DFT results

Crystal  Symmetry  System  Method  E_vac − E_VBM [eV]
(010) InRbP surface  C2/m, no. 12  film 10.4 angstroms in thickness  optPBE-vdW  2.88
CuC₃NH₄I  -  two-dimensional (2D) nanosheet  r2SCAN+rVV10  4.49